Calculated properties

crystal & system & theory & remark & result \\
\hline
an In dangling bond (backed by two As and one O) near the interface of Al2O3 on In-terminated InAs(001) & 0.5 Å into the InAs from interface 2, the lower cation-terminated (001) face of InAs against Al2O3 & HISS & one site in one model; one charge is only metastable; a charge may be bound only by the small cell; the same calculation in HSE06 failed its lab check on Si and SiC & 0/-1 CTL relative to the InAs VBM 1.55 eV \\
In vacancy near the interface of HfO$_2$ on In-terminated InAs(001) & 1.0 Å into the InAs from interface 2, the lower cation-terminated (001) face of InAs against HfO2, at a site bonded to 2 As + 2 O & HSE & one site in one model; one charge is only metastable; the defect moves or rebonds away from this site; this method missed its lab check & +1/-1 CTL relative to the InAs VBM 0.83 eV; energy from the +1/-1 defect transition level up to the InAs CBM -0.59 eV; (+1/-1) charge transition level above the VBM of amorphous HfO$_2$ 2.98 eV; trap level (+1/-1) below E$_C$ of a-HfO$_2$ 2.57 eV; 0/-1 CTL relative to the InAs VBM 0.69 eV; energy from the 0/-1 defect transition level up to the InAs CBM -0.44 eV \\